LDA+U run on monoclinic Pb2FeMn3F12 (No. 5) finished: largest spin moment on one atom = 4.645 μB